Calculations on Al2Fe6C [Fm-3m, no. 225] with r2SCAN meta-GGA yield a modulus of elasticity in shear of 50 GPa and an E of 135 GPa. Measurements on In2O3 (phase not stated) find a Young's modulus of 160.03 GPa (film, 298 K, crystallised by plasma bombardment at -800 V bias, on glass, 30 nm indentation depth, nanoindentation). Calculations on corundum-type In2O3 [R-3c] with DFT (PBE) yield a modulus of elasticity in shear of 59 GPa and an E of 157 GPa. Calculations on AgCuF6 [P312] with r2SCAN meta-GGA yield a modulus of elasticity in shear of 38 GPa and an E of 96 GPa. With r2SCAN meta-GGA, we obtain for RuEu2N2H2 [I4/mmm, no. 139] a modulus of elasticity in shear of 81 GPa and an E of 201 GPa. Calculations on BeCrTi4Te2 [I4/mcm, no. 140] with r2SCAN meta-GGA yield a modulus of elasticity in shear of 60 GPa and an E of 152 GPa. Calculations on Ir2EuP2 [P4/nmm, no. 129] with r2SCAN meta-GGA yield a modulus of elasticity in shear of 82 GPa and an E of 214 GPa. Calculations on HeLaOBr [P4/nmm, no. 129] with r2SCAN+rVV10 yield a modulus of elasticity in shear of 10 GPa and an E of 24 GPa. With DFT (PBE), we obtain for FePrB4 [Cmmm, no. 65] a modulus of elasticity in shear of 150 GPa and an E of 354 GPa. With r2SCAN+rVV10, we obtain for CdPtF6 [R-3] a modulus of elasticity in shear of 17 GPa and an E of 46 GPa. Calculations on PdNa2O2 [C2/m, no. 12] with r2SCAN+rVV10 yield a modulus of elasticity in shear of 27 GPa and an E of 74 GPa. Calculations on Ga6Ni4Co [P4/mmm, no. 123] with r2SCAN meta-GGA yield a modulus of elasticity in shear of 49 GPa and an E of 133 GPa. Calculations on La2Ir7 [R-3m] with r2SCAN meta-GGA yield a modulus of elasticity in shear of 67 GPa and an E of 183 GPa.